Relaxed structures from a DFT study of these cases:
- an N vacancy with added Cl near the interface of Si2N2O on Si(001)
- an N vacancy near the interface of Si2N2O on Si(001)

They can include metastable forms and reference structures, such as a clean host or a free molecule. Learned potentials proposed many of the starting structures, and made any amorphous part.

A periodic cell (ClH8N49O25Si161, charge +2), relaxed in HSE06:
244
Lattice="11.5491 0 0 0 11.5491 0 -0.0578 0.2343 28.0609" pbc="T T T"
O 7.349 7.487 0.101
N 11.325 0.23 0.18
N 3.508 3.323 0.386
Si 9.502 3.914 0.738
Si 6.548 11.495 0.688
Si 1.38 0.327 0.906
Si 5.106 3.697 0.944
Si 5.891 7.637 0.871
Si 1.357 7.764 0.919
Si 9.703 0.102 0.994
Si 10.474 7.806 1.009
Si 2.087 4.016 1.164
Si 1.894 9.804 2.043
Si 5.824 1.811 2.123
Si 9.624 5.87 2.094
Si 5.965 9.65 2.101
Si 5.587 5.714 2.192
Si 9.532 2.063 2.259
Si 9.757 9.678 2.257
Si 1.675 2.079 2.424
Si 1.925 5.982 2.373
Si 7.644 5.815 3.449
Si 3.898 9.76 3.371
Si 3.812 1.914 3.487
Si 7.633 1.992 3.6
Si 11.476 5.774 3.6
Si 7.787 9.618 3.569
Si 0.094 9.746 3.615
Si 11.361 2.042 3.75
Si 3.829 5.932 3.694
Si 3.83 0.042 4.879
Si 3.836 3.881 4.863
Si 7.674 3.941 4.896
Si 7.683 7.705 4.907
Si 11.535 7.765 4.908
Si 3.867 7.904 4.906
Si 7.702 11.578 4.905
Si 11.514 0.071 5.007
Si 11.478 3.948 5.05
Si 5.759 0.057 6.243
Si 5.745 3.938 6.242
Si 1.928 0.069 6.285
Si 1.932 3.895 6.262
Si 9.542 3.938 6.333
Si 1.925 7.788 6.258
Si 5.768 7.806 6.285
Si 9.607 7.751 6.282
Si 9.581 11.589 6.323
Si 1.923 1.994 7.635
Si 5.763 2.005 7.589
Si 9.582 1.988 7.645
Si 1.941 5.831 7.594
Si 5.736 5.849 7.619
Si 1.899 9.696 7.641
Si 5.764 9.722 7.649
Si 9.588 5.849 7.673
Si 9.578 9.671 7.67
Si 3.85 2.02 8.968
Si 7.66 1.992 8.988
Si 11.528 1.996 8.971
Si 0.012 5.806 8.96
Si 3.825 5.823 8.991
Si 7.652 5.85 9.003
Si -0.019 9.687 9.002
Si 3.83 9.713 8.999
Si 7.659 9.714 9.035
Si -0.022 0.09 10.337
Si 3.84 0.124 10.338
Si 0.003 7.722 10.305
Si 3.83 7.756 10.312
Si 7.659 0.104 10.386
Si -0.009 3.899 10.36
Si 3.822 3.905 10.379
Si 7.67 3.905 10.351
Si 7.645 7.771 10.355
Si 9.62 7.734 11.63
Si 5.724 0.116 11.748
Si 1.912 0.167 11.683
Si 5.757 3.88 11.721
Si 9.601 3.898 11.711
Si 5.715 7.728 11.698
Si 1.92 7.753 11.668
Si 9.613 11.643 11.702
Si 1.892 3.898 11.763
Si 1.911 9.745 12.913
Si 9.557 5.848 13.025
Si 5.687 9.676 12.99
Si 9.633 9.659 12.954
Si 9.624 1.989 13.113
Si 5.773 5.79 13.061
Si 1.925 5.859 13.074
Si 1.889 2.002 13.205
Si 5.758 2.024 13.181
Si 7.665 9.544 14.2
Si 11.488 5.96 14.339
Si 3.738 9.692 14.338
Si 0.04 9.845 14.273
Si 3.874 5.725 14.433
Si 7.732 1.946 14.504
Si 7.671 5.765 14.451
Si 3.828 2.033 14.594
Si 11.485 2.078 14.589
Si 3.815 7.717 15.629
Si 11.431 7.981 15.61
Si 7.652 11.373 15.581
Si 7.573 7.743 15.708
Si -0.033 4.164 15.815
Si 3.897 11.534 15.813
Si 7.801 3.885 15.888
Si 11.365 11.578 15.878
Si 3.819 3.962 16.06
Si 1.791 7.356 16.784
Si 9.506 8.217 16.913
Si 5.854 10.689 16.912
Si 1.861 0.198 17.024
Si 5.633 8.151 17.059
Si 5.895 3.654 17.235
Si 9.334 11.132 17.182
Si 9.71 4.412 17.298
Si 1.778 4.478 17.296
Cl 2.265 9.436 17.88
O 9.289 1.003 18.026
N 1.663 6.134 18.012
N 9.089 9.593 18.044
N 6.08 2.187 18.274
H 10.047 3.352 18.267
Si 9.751 6.567 18.447
O 5.301 7.25 18.423
O 1.427 3.443 18.507
N 1.934 0.733 18.624
N 6.294 4.684 18.625
Si 6.158 0.498 18.75
N 8.258 7.159 19.089
Si 5.501 5.971 19.433
Si 8.854 1.467 19.509
Si 1.715 2.243 19.529
Si 6.645 3.26 19.514
Si 8.289 8.853 19.479
N 11.025 7.016 19.619
N 4.847 11.213 19.625
Si 3.333 0.381 19.74
Si 1.108 6.506 19.684
N 7.5 0.483 19.887
H 7.897 6.681 19.908
O 6.809 9.4 19.919
Si 1.628 9.458 19.937
N 3.372 2.074 20.01
N 8.246 3.024 19.972
N 4.112 5.138 20.025
O 0.048 9.607 19.958
N 2.11 7.896 20.369
O 10.141 1.192 20.453
Si 4.138 3.43 20.707
Si 10.812 8.349 20.716
N 2.483 10.703 20.657
N 1.353 5.3 20.805
O 6.274 6.486 20.825
Si 5.531 10.018 20.783
O 5.723 3.122 20.855
N 9.218 8.789 20.937
N 0.81 2.497 21.005
Si 3.007 5.475 21.275
N 4.737 8.594 21.447
Si 7.505 0.344 21.607
Si 10.829 2.083 21.631
Si 8.426 3.272 21.696
O 10.035 3.511 21.796
Si 1.356 3.902 21.855
N 3.072 3.889 21.912
Si 3.112 8.124 21.863
N 6.035 11.151 22.004
H 7.677 4.441 22.132
Si 5.922 7.443 22.123
O -0.039 8.194 22.17
N 8.728 10.984 22.34
Si 2.438 10.819 22.359
N 8.049 1.771 22.492
N 3.065 6.582 22.545
Si 8.691 9.303 22.494
O 3.639 0.211 22.741
N 7.172 8.487 22.741
O 1.083 11.457 22.88
N 2.592 9.274 22.999
N 10.748 1.433 23.238
Si 5.159 0.353 23.252
Si 9.14 0.719 23.43
N 5.171 2.063 23.407
H 6.045 2.561 23.502
N 0.808 4.273 23.465
N 5.39 6.387 23.473
H 6.8 8.805 23.635
Si 11.095 8.073 23.753
Si 0.809 1.12 23.928
O 7.949 6.061 23.864
N 9.741 9.135 23.913
N 2.19 2.161 23.98
Si 3.789 5.977 24.027
N 10.53 6.502 23.952
Si 3.865 2.616 24.335
Si 11.313 5.107 24.448
N 3.497 4.329 24.473
Si 6.537 5.977 24.629
Si 1.888 3.714 24.727
Si 2.183 9.355 24.672
Si 9.203 5.944 24.835
N 0.882 8.202 24.838
N 5.422 11.371 24.836
H 1.748 10.691 24.949
N 8.522 11.576 24.914
N 9.874 4.363 25.034
H 5.239 10.425 25.138
O 6.561 4.486 25.254
Si 9.212 10.046 25.29
N 3.216 6.813 25.416
O 0.572 0.723 25.476
O 6.439 7.139 25.766
O 3.441 9.315 25.755
N 0.714 5.505 25.868
Si 1.522 6.979 25.883
N 4.123 2.076 25.989
Si 5.423 0.987 26.095
O 8.089 9.195 26.106
N 6.867 1.966 26.153
O 8.907 6.689 26.244
N 9.795 1.746 26.328
O 10.421 10.5 26.279
Si 8.259 0.991 26.387
N 1.637 3.23 26.372
Si 9.763 3.44 26.465
Si 10.976 0.486 26.561
Si 6.882 3.629 26.623
Si 7.701 7.717 26.61
Si 3.543 7.963 26.672
Si 2.945 2.425 27.179
Si 0.805 4.413 27.287
N 8.376 3.885 27.385
N 1.979 7.675 27.395
O 5.454 11.671 27.477
O 5.785 4.228 27.601
N 10.789 3.996 27.707
O 4.709 8.03 27.743
H 10.014 8.172 27.657
O 2.41 1.004 27.81
N 8.146 0.296 28.014

A periodic cell (ClH8N49O25Si161, charge +1, net moment 1 μB), relaxed in HSE06:
244
Lattice="11.5491 0 0 0 11.5491 0 -0.0578 0.2343 28.0609" pbc="T T T"
O 7.348 7.488 0.101
N 11.325 0.227 0.176
N 3.509 3.322 0.384
Si 9.502 3.909 0.741
Si 6.548 11.495 0.687
Si 1.379 0.327 0.903
Si 5.106 3.695 0.944
Si 5.889 7.636 0.87
Si 1.36 7.766 0.919
Si 9.703 0.1 0.99
Si 10.475 7.804 1.01
Si 2.087 4.015 1.164
Si 1.894 9.805 2.042
Si 5.824 1.809 2.125
Si 9.625 5.868 2.094
Si 5.964 9.65 2.1
Si 5.588 5.714 2.192
Si 9.532 2.059 2.261
Si 9.757 9.677 2.256
Si 1.675 2.078 2.423
Si 1.926 5.981 2.372
Si 7.645 5.814 3.449
Si 3.897 9.76 3.37
Si 3.812 1.913 3.488
Si 7.633 1.989 3.602
Si 11.477 5.772 3.6
Si 7.786 9.618 3.568
Si 0.094 9.747 3.614
Si 3.829 5.931 3.693
Si 11.363 2.04 3.75
Si 3.829 0.04 4.881
Si 3.836 3.88 4.864
Si 7.675 3.94 4.898
Si 7.683 7.704 4.907
Si 11.537 7.765 4.906
Si 3.865 7.904 4.904
Si 7.701 11.576 4.908
Si 11.515 0.07 5.009
Si 11.479 3.947 5.051
Si 5.758 0.055 6.246
Si 5.745 3.937 6.243
Si 1.928 0.068 6.288
Si 1.933 3.894 6.265
Si 9.543 3.938 6.334
Si 1.925 7.788 6.258
Si 5.765 7.806 6.283
Si 9.609 7.752 6.279
Si 9.582 11.588 6.325
Si 1.924 1.993 7.638
Si 5.762 2.003 7.592
Si 9.584 1.987 7.647
Si 1.942 5.832 7.595
Si 5.732 5.851 7.616
Si 1.899 9.695 7.644
Si 9.592 5.851 7.671
Si 5.761 9.719 7.651
Si 9.58 9.668 7.671
Si 3.849 2.018 8.974
Si 7.66 1.991 8.988
Si 11.529 1.995 8.976
Si 0.014 5.807 8.962
Si 3.823 5.823 8.994
Si 7.651 5.857 8.993
Si -0.018 9.686 9.007
Si 3.829 9.711 9.005
Si 7.659 9.71 9.032
Si -0.02 0.088 10.343
Si 3.837 0.122 10.344
Si 7.67 3.916 10.335
Si 0.006 7.721 10.312
Si 3.827 7.755 10.319
Si 7.659 0.097 10.382
Si -0.006 3.901 10.363
Si 3.82 3.905 10.383
Si 7.645 7.769 10.356
Si 9.619 7.733 11.633
Si 5.728 0.116 11.745
Si 1.912 0.166 11.696
Si 5.765 3.889 11.71
Si 9.593 3.904 11.697
Si 5.716 7.733 11.703
Si 1.921 7.753 11.682
Si 9.609 11.641 11.7
Si 1.892 3.89 11.774
Si 1.909 9.743 12.929
Si 9.563 5.844 13.027
Si 5.681 9.681 12.997
Si 9.639 9.657 12.956
Si 9.62 1.999 13.09
Si 5.771 5.792 13.061
Si 1.926 5.853 13.084
Si 1.884 1.998 13.226
Si 5.759 2.034 13.161
Si 7.667 9.549 14.197
Si 0.035 9.844 14.289
Si 3.878 5.722 14.443
Si 7.672 5.769 14.449
Si 11.488 5.944 14.352
Si 3.739 9.705 14.357
Si 7.731 1.945 14.486
Si 3.85 2.018 14.586
Si 11.454 2.052 14.585
Si 3.816 7.718 15.631
Si 11.455 7.965 15.613
Si 7.664 11.378 15.579
Si 7.58 7.748 15.708
Si -0.028 4.133 15.817
Si 3.876 11.549 15.832
Si 7.798 3.882 15.88
Si 11.401 11.58 15.886
Si 3.811 3.94 16.055
Si 1.812 7.388 16.829
Si 1.872 0.641 16.925
Si 9.522 8.221 16.905
Si 5.852 10.698 16.891
Si 5.635 8.159 17.055
Si 5.888 3.651 17.228
Si 9.363 11.137 17.164
Si 9.711 4.411 17.288
Si 1.78 4.466 17.304
Cl 2.222 9.412 17.857
O 9.292 1.003 18.024
N 1.669 6.129 18.022
N 9.099 9.596 18.037
N 6.077 2.187 18.275
H 10.031 3.357 18.269
Si 9.753 6.569 18.439
O 5.304 7.251 18.421
O 1.448 3.475 18.559
N 6.291 4.682 18.621
Si 6.155 0.492 18.737
N 1.911 0.736 18.656
N 8.261 7.162 19.084
Si 5.498 5.97 19.427
Si 8.853 1.464 19.503
Si 1.726 2.241 19.547
Si 6.642 3.26 19.51
Si 8.294 8.858 19.466
N 11.025 7.012 19.619
N 4.842 11.209 19.61
Si 3.315 0.369 19.716
Si 1.109 6.5 19.684
N 7.497 0.482 19.884
H 7.898 6.685 19.903
Si 1.641 9.447 19.895
O 6.812 9.398 19.921
N 3.38 2.06 20.041
N 8.243 3.021 19.973
N 4.111 5.137 20.028
O 0.059 9.605 19.97
N 2.107 7.885 20.375
O 10.134 1.195 20.459
Si 4.139 3.425 20.713
Si 10.819 8.349 20.711
N 2.505 10.672 20.653
N 1.347 5.305 20.822
O 6.272 6.482 20.823
Si 5.521 10.018 20.764
O 5.729 3.132 20.86
N 9.223 8.791 20.931
N 0.81 2.5 21.025
Si 3.006 5.476 21.274
N 4.734 8.592 21.445
Si 7.497 0.34 21.599
Si 10.827 2.085 21.632
Si 8.419 3.267 21.693
O 10.027 3.509 21.808
Si 1.355 3.907 21.861
N 3.072 3.893 21.919
Si 3.104 8.121 21.854
N 6.026 11.146 21.996
H 7.672 4.435 22.134
Si 5.918 7.443 22.115
O -0.044 8.183 22.173
Si 2.436 10.805 22.345
N 8.717 10.98 22.34
N 8.04 1.767 22.493
N 3.067 6.581 22.548
Si 8.69 9.298 22.483
N 7.174 8.478 22.739
O 3.629 0.191 22.77
O 1.082 11.45 22.87
N 2.586 9.264 23
Si 5.156 0.34 23.248
N 10.743 1.428 23.238
Si 9.134 0.716 23.423
N 5.17 2.051 23.404
H 6.045 2.551 23.472
N 0.811 4.276 23.48
N 5.39 6.385 23.474
H 6.801 8.8 23.632
Si 11.093 8.07 23.751
Si 0.808 1.111 23.918
O 7.95 6.057 23.869
N 9.739 9.132 23.91
N 2.192 2.152 23.98
Si 3.788 5.974 24.023
N 10.53 6.499 23.962
Si 3.867 2.61 24.327
N 3.501 4.322 24.476
Si 11.316 5.109 24.462
Si 6.536 5.976 24.627
Si 1.893 3.701 24.721
Si 2.182 9.352 24.666
Si 9.203 5.94 24.84
N 0.878 8.202 24.843
N 5.432 11.366 24.836
N 8.522 11.573 24.913
N 9.875 4.36 25.043
H 1.746 10.686 24.951
H 5.238 10.422 25.14
O 6.562 4.486 25.258
Si 9.211 10.043 25.284
N 3.212 6.804 25.42
O 0.571 0.721 25.471
O 3.444 9.31 25.75
O 6.438 7.136 25.768
N 0.695 5.519 25.893
Si 1.517 6.982 25.888
N 4.123 2.072 25.986
Si 5.425 0.985 26.09
O 8.091 9.192 26.107
N 6.867 1.964 26.154
N 9.794 1.742 26.33
O 8.904 6.684 26.25
O 10.419 10.496 26.277
Si 8.259 0.986 26.383
N 1.637 3.236 26.37
Si 9.764 3.435 26.47
Si 10.975 0.482 26.556
Si 6.884 3.627 26.623
Si 7.7 7.715 26.61
Si 3.543 7.96 26.667
Si 2.945 2.427 27.174
Si 0.802 4.414 27.29
N 8.376 3.88 27.389
N 1.982 7.681 27.398
O 5.453 11.671 27.476
O 5.787 4.224 27.603
N 10.791 3.983 27.715
O 4.71 8.03 27.741
H 10.018 8.171 27.658
O 2.408 1.007 27.807
N 8.144 0.293 28.012

A periodic cell (ClH8N49O25Si161), relaxed in HSE06:
244
Lattice="11.5491 0 0 0 11.5491 0 -0.0578 0.2343 28.0609" pbc="T T T"
O 7.348 7.492 0.099
N 11.324 0.229 0.176
N 3.508 3.324 0.384
Si 9.503 3.911 0.742
Si 6.546 11.497 0.686
Si 1.378 0.328 0.901
Si 5.105 3.695 0.946
Si 5.89 7.634 0.87
Si 1.358 7.764 0.919
Si 9.702 0.099 0.989
Si 10.474 7.801 1.011
Si 2.085 4.015 1.161
Si 1.892 9.803 2.04
Si 5.823 1.808 2.126
Si 9.625 5.865 2.098
Si 5.962 9.648 2.099
Si 5.588 5.711 2.194
Si 9.531 2.057 2.26
Si 9.755 9.675 2.255
Si 1.674 2.077 2.42
Si 1.924 5.978 2.372
Si 3.894 9.752 3.37
Si 3.809 1.908 3.487
Si 7.644 5.807 3.453
Si 7.632 1.984 3.603
Si 11.477 5.766 3.602
Si 7.784 9.611 3.568
Si 0.093 9.739 3.613
Si 11.362 2.034 3.749
Si 3.827 5.925 3.694
Si 3.833 3.873 4.865
Si 7.673 3.933 4.902
Si 7.681 7.698 4.909
Si 11.535 7.758 4.908
Si 3.863 7.895 4.907
Si 3.824 11.582 4.878
Si 7.699 11.569 4.909
Si 11.515 0.063 5.007
Si 11.479 3.94 5.051
Si 5.742 3.927 6.245
Si 5.751 11.592 6.241
Si 1.925 0.057 6.289
Si 1.931 3.885 6.268
Si 9.544 3.928 6.336
Si 9.607 7.74 6.283
Si 1.922 7.776 6.263
Si 5.763 7.793 6.286
Si 9.583 11.577 6.322
Si 1.921 1.981 7.64
Si 5.754 1.988 7.587
Si 9.587 1.975 7.645
Si 1.938 5.82 7.603
Si 5.731 5.837 7.624
Si 1.895 9.684 7.647
Si 5.753 9.708 7.649
Si 9.589 5.839 7.678
Si 9.58 9.659 7.671
Si 3.846 2.005 8.977
Si 7.657 1.971 8.971
Si 11.529 1.984 8.981
Si 0.01 5.794 8.972
Si 3.821 5.809 9.003
Si 7.649 5.836 9.003
Si 3.824 9.695 9.009
Si 7.654 9.697 9.022
Si 11.529 9.671 9.012
Si 3.833 0.106 10.347
Si 7.662 3.877 10.333
Si 0.005 7.709 10.322
Si 3.821 7.74 10.329
Si 7.642 7.762 10.348
Si -0.02 11.624 10.347
Si -0.009 3.885 10.375
Si 3.814 3.889 10.391
Si 7.658 11.633 10.369
Si 9.608 7.71 11.63
Si 1.911 0.148 11.704
Si 5.733 0.099 11.737
Si 5.762 3.868 11.714
Si 9.581 3.867 11.695
Si 1.916 7.726 11.698
Si 5.72 7.713 11.698
Si 9.601 11.613 11.694
Si 1.89 3.896 11.789
Si 1.916 9.727 12.938
Si 9.544 5.809 13.002
Si 9.641 9.635 12.956
Si 5.691 9.667 12.985
Si 9.612 1.958 13.098
Si 1.917 5.843 13.131
Si 5.758 5.774 13.053
Si 1.881 1.988 13.224
Si 5.75 2.007 13.167
Si 7.67 9.531 14.198
Si 11.444 5.921 14.346
Si 0.035 9.784 14.294
Si 7.662 5.763 14.43
Si 3.762 9.681 14.351
Si 7.722 1.942 14.497
Si 3.887 5.756 14.467
Si 3.842 2.033 14.598
Si 11.45 2.035 14.592
Si 11.492 7.914 15.626
Si 7.656 11.368 15.574
Si 3.817 7.745 15.673
Si 7.592 7.734 15.714
Si 11.5 4.107 15.797
Si 3.887 11.539 15.812
Si 7.785 3.892 15.882
Si 11.385 11.537 15.878
Si 3.788 3.962 16.046
Si 1.818 6.836 16.504
Si 9.546 8.213 16.889
Si 5.855 10.684 16.901
Si 5.648 8.161 17.041
Si 1.866 11.663 17.069
Si 5.864 3.649 17.209
Si 1.751 4.514 17.238
Si 9.348 11.118 17.168
Si 9.706 4.403 17.276
Cl 2.185 9.499 17.854
O 9.29 0.991 18.02
N 9.099 9.586 18.041
N 1.65 6.079 18.099
N 6.074 2.187 18.27
H 10.003 3.348 18.265
Si 9.764 6.572 18.437
O 5.323 7.268 18.424
O 1.428 3.448 18.486
N 1.932 0.743 18.645
N 6.271 4.683 18.613
Si 6.154 0.499 18.733
N 8.265 7.155 19.088
Si 5.496 5.982 19.419
Si 8.849 1.471 19.492
Si 1.722 2.264 19.497
Si 6.631 3.266 19.499
Si 8.294 8.849 19.463
N 11.017 7.028 19.635
N 4.846 11.225 19.622
Si 3.324 0.392 19.738
Si 1.106 6.513 19.676
N 7.497 0.487 19.882
H 7.912 6.676 19.909
O 6.815 9.403 19.928
Si 1.643 9.481 19.891
N 3.372 2.085 20.023
N 8.232 3.025 19.967
N 4.111 5.156 20.038
O 0.058 9.635 19.99
N 2.11 7.921 20.375
O 10.128 1.203 20.454
Si 4.132 3.449 20.7
Si 10.822 8.365 20.71
N 2.502 10.704 20.67
N 1.336 5.33 20.846
O 6.27 6.49 20.824
Si 5.526 10.026 20.764
O 5.719 3.136 20.854
N 9.221 8.799 20.933
N 0.811 2.509 21.002
Si 2.996 5.491 21.276
N 4.736 8.607 21.451
Si 7.5 0.348 21.595
Si 10.832 2.098 21.615
Si 8.417 3.273 21.682
O 10.025 3.517 21.8
Si 1.352 3.919 21.844
Si 3.1 8.14 21.848
N 3.07 3.903 21.919
N 6.031 11.153 22.001
H 7.671 4.44 22.129
Si 5.917 7.453 22.109
O -0.043 8.202 22.178
N 8.719 10.989 22.342
Si 2.439 10.819 22.356
N 8.04 1.776 22.491
N 3.067 6.601 22.549
Si 8.688 9.305 22.479
N 7.174 8.485 22.742
O 3.632 0.204 22.79
O 1.082 11.451 22.889
N 2.595 9.278 23.011
N 10.746 1.441 23.229
Si 5.163 0.347 23.251
Si 9.137 0.728 23.416
N 5.18 2.057 23.413
H 6.05 2.567 23.453
N 0.807 4.273 23.478
N 5.39 6.394 23.474
H 6.793 8.817 23.627
Si 11.094 8.079 23.748
Si 0.806 1.124 23.916
O 7.951 6.064 23.869
N 9.735 9.138 23.913
N 2.196 2.156 23.983
Si 3.786 5.985 24.016
N 10.533 6.506 23.961
Si 3.87 2.619 24.323
N 3.501 4.332 24.476
Si 11.316 5.113 24.456
Si 6.536 5.985 24.625
Si 1.895 3.707 24.714
Si 2.183 9.361 24.671
Si 9.206 5.95 24.838
N 0.877 8.21 24.846
N 5.439 11.371 24.84
N 8.527 11.585 24.912
N 9.874 4.368 25.043
H 1.742 10.691 24.972
H 5.231 10.43 25.145
O 6.563 4.497 25.262
Si 9.211 10.052 25.28
N 3.211 6.809 25.42
O 0.565 0.738 25.47
O 6.44 7.145 25.767
O 3.444 9.315 25.76
N 0.691 5.527 25.892
Si 1.515 6.987 25.885
N 4.124 2.08 25.985
Si 5.425 0.993 26.089
O 8.091 9.204 26.111
N 6.868 1.972 26.157
O 8.906 6.695 26.248
N 9.792 1.751 26.337
O 10.418 10.504 26.277
Si 8.259 0.993 26.381
N 1.639 3.244 26.367
Si 9.763 3.445 26.469
Si 10.973 0.49 26.555
Si 6.884 3.635 26.624
Si 7.701 7.725 26.608
Si 3.542 7.961 26.668
Si 2.944 2.431 27.17
Si 0.803 4.42 27.286
N 8.376 3.89 27.39
N 1.98 7.681 27.399
O 5.45 11.68 27.477
O 5.787 4.228 27.606
N 10.791 3.99 27.715
O 4.707 8.024 27.744
H 10.017 8.167 27.659
O 2.405 1.011 27.802
N 8.143 0.295 28.011

A periodic cell (ClH8N49O25Si161), relaxed in HSE06:
244
Lattice="11.5491 0 0 0 11.5491 0 -0.0578 0.2343 28.0609" pbc="T T T"
O 7.314 7.464 0.091
N 11.333 0.228 0.163
N 3.511 3.351 0.368
Si 9.514 3.908 0.734
Si 6.54 11.518 0.681
Si 5.848 7.658 0.828
Si 1.387 0.355 0.885
Si 5.104 3.712 0.945
Si 1.388 7.791 0.879
Si 9.711 0.107 0.982
Si 10.495 7.808 0.995
Si 2.086 4.035 1.148
Si 1.906 9.824 2.032
Si 5.825 1.828 2.133
Si 9.637 5.874 2.088
Si 5.96 9.659 2.087
Si 5.572 5.74 2.18
Si 9.768 9.679 2.247
Si 9.542 2.064 2.265
Si 1.683 2.098 2.418
Si 1.935 6.004 2.355
Si 7.645 5.829 3.439
Si 3.905 9.767 3.376
Si 3.817 1.925 3.499
Si 7.641 1.998 3.609
Si 11.49 5.786 3.598
Si 7.79 9.618 3.559
Si 0.105 9.751 3.611
Si 3.828 5.94 3.698
Si 11.375 2.05 3.756
Si 3.842 0.047 4.89
Si 3.847 3.892 4.88
Si 7.684 3.955 4.904
Si 7.694 7.71 4.915
Si -0.001 7.772 4.92
Si 3.877 7.908 4.919
Si 7.711 11.577 4.91
Si 11.53 0.073 5.012
Si 11.493 3.96 5.059
Si 1.942 0.067 6.298
Si 5.773 0.058 6.261
Si 1.945 3.901 6.284
Si 5.76 3.946 6.265
Si 1.939 7.79 6.278
Si 5.78 7.807 6.305
Si 9.619 7.752 6.302
Si 9.596 11.585 6.33
Si 9.556 3.949 6.351
Si 5.783 2.006 7.614
Si 1.96 5.835 7.625
Si 1.944 1.992 7.651
Si 9.604 1.984 7.656
Si 5.754 5.854 7.657
Si 9.605 5.853 7.714
Si 1.918 9.699 7.664
Si 5.779 9.723 7.674
Si 9.596 9.673 7.695
Si 0.003 1.986 8.99
Si 3.866 2.014 8.996
Si 7.688 1.982 9.011
Si 0.039 5.807 9.002
Si 3.841 5.825 9.036
Si 0.004 9.686 9.03
Si 3.846 9.714 9.033
Si 7.666 5.853 9.06
Si 7.676 9.714 9.066
Si 0.011 0.086 10.371
Si 3.855 0.123 10.381
Si 7.678 0.099 10.427
Si 0.026 3.881 10.389
Si 3.839 3.893 10.417
Si 7.701 3.882 10.389
Si 0.043 7.73 10.35
Si 3.847 7.763 10.36
Si 7.662 7.788 10.415
Si 1.935 0.156 11.745
Si 9.645 3.891 11.745
Si 1.951 7.772 11.741
Si 9.659 7.752 11.673
Si 9.645 11.64 11.732
Si 5.738 0.104 11.796
Si 5.78 3.827 11.754
Si 1.915 3.865 11.819
Si 5.721 7.749 11.767
Si 5.823 5.753 13.05
Si 9.699 9.675 13.011
Si 1.957 9.762 13.023
Si 9.662 1.979 13.148
Si 1.955 5.84 13.106
Si 9.629 5.852 13.051
Si 5.662 9.701 13.094
Si 1.911 1.972 13.296
Si 5.727 1.984 13.265
Si 7.703 9.546 14.203
Si 3.935 5.631 14.402
Si 7.726 5.75 14.437
Si -0.012 5.998 14.404
Si 0.085 9.885 14.39
Si 7.751 1.928 14.511
Si 3.735 9.748 14.537
Si 11.492 2.053 14.668
Si 3.813 1.927 14.763
Si 3.903 7.62 15.535
Si 7.696 11.367 15.589
Si 7.667 7.727 15.686
Si 0.025 8.014 15.71
Si -0.011 4.166 15.832
Si 7.837 3.876 15.879
Si 11.42 11.606 16.035
Si 3.819 3.929 16.099
Si 3.899 11.533 16.239
Si 1.982 7.409 16.864
Si 9.579 8.233 16.914
Si 5.96 10.604 16.908
Si 5.711 8.08 16.986
Si 5.929 3.594 17.208
Si 9.354 11.132 17.188
Si 9.724 4.414 17.303
Si 1.766 4.491 17.345
N 2.958 0.233 17.713
Cl 2.957 8.997 17.879
N 1.68 6.136 18.014
Si 1.215 11.637 17.999
O 9.308 1.005 18.055
N 9.109 9.581 18.055
N 6.152 2.106 18.22
H 10.013 3.353 18.288
O 5.38 7.167 18.338
Si 9.753 6.573 18.434
O 1.347 3.471 18.536
N 6.303 4.607 18.614
Si 6.284 0.417 18.727
N 8.245 7.136 19.058
Si 3.48 0.335 19.405
Si 5.492 5.91 19.372
Si 8.87 1.464 19.538
Si 1.447 2.147 19.481
Si 6.598 3.179 19.502
Si 8.303 8.819 19.484
Si 1.104 6.618 19.644
N 11.006 7.072 19.583
Si 1.43 9.765 19.594
N 4.995 11.229 19.642
N 3.179 1.998 19.789
N 7.57 0.432 19.912
N 4.064 5.097 19.891
H 7.885 6.649 19.871
O 6.831 9.365 19.932
N 8.188 2.992 20.024
O 11.465 9.733 20.169
N 1.945 8.072 20.256
N 2.493 10.84 20.438
O 10.129 1.226 20.514
Si 3.978 3.344 20.504
O 5.552 2.986 20.739
Si 10.817 8.358 20.745
N 1.334 5.389 20.769
O 6.204 6.447 20.792
Si 5.556 10.016 20.77
N 0.709 2.583 21.032
N 9.185 8.701 20.969
Si 3.013 5.467 21.177
N 4.698 8.608 21.369
Si 7.523 0.298 21.623
Si 10.774 2.139 21.697
Si 8.341 3.239 21.737
Si 3.009 8.184 21.671
N 3.022 3.864 21.793
Si 1.306 3.989 21.791
O 9.932 3.539 21.893
N 6.063 11.106 22.037
Si 5.857 7.446 22.061
Si 2.429 10.896 22.143
H 7.502 4.352 22.166
O 11.48 8.099 22.195
N 3.088 6.627 22.41
N 8.748 10.946 22.362
N 8.025 1.727 22.529
Si 8.658 9.259 22.494
O 3.643 0.201 22.69
N 7.118 8.469 22.722
O 1.095 11.544 22.742
N 2.514 9.338 22.823
Si 5.148 0.338 23.226
N 10.727 1.44 23.283
Si 9.135 0.689 23.446
N 5.188 2.048 23.396
H 6.063 2.547 23.437
N 5.37 6.394 23.439
N 0.81 4.328 23.458
H 6.705 8.822 23.584
Si 11.067 8.053 23.752
Si 0.822 1.108 23.888
Si 3.757 6.008 23.928
O 7.935 6.036 23.86
N 9.703 9.098 23.931
N 2.204 2.153 23.964
N 10.5 6.494 23.993
Si 3.883 2.632 24.284
N 3.497 4.344 24.378
Si 11.31 5.12 24.477
Si 2.177 9.38 24.503
Si 6.509 5.984 24.599
Si 1.905 3.706 24.653
Si 9.177 5.913 24.846
N 0.893 8.221 24.78
H 1.747 10.704 24.838
N 5.385 11.382 24.832
N 8.509 11.551 24.933
N 9.877 4.343 25.049
H 5.151 10.449 25.143
O 6.542 4.504 25.265
Si 9.202 10.022 25.296
O 0.585 0.708 25.449
N 3.192 6.8 25.364
O 3.452 9.307 25.591
O 6.415 7.156 25.734
N 0.644 5.585 25.922
Si 1.509 7.019 25.853
N 4.135 2.127 25.964
Si 5.418 1.013 26.069
N 6.876 1.973 26.143
O 8.095 9.184 26.147
N 9.799 1.725 26.328
N 1.65 3.297 26.325
O 8.861 6.649 26.26
O 10.428 10.484 26.271
Si 8.258 0.982 26.383
Si 10.987 0.469 26.535
Si 9.774 3.417 26.469
Si 6.889 3.635 26.616
Si 7.673 7.702 26.601
Si 3.547 7.998 26.571
Si 2.947 2.474 27.139
Si 0.8 4.448 27.268
N 2 7.742 27.348
N 8.387 3.868 27.389
O 5.444 11.713 27.471
O 5.811 4.231 27.619
H 10.014 8.158 27.648
N 10.806 3.961 27.715
O 4.702 8.092 27.669
O 2.398 1.058 27.78
N 8.141 0.305 28.02
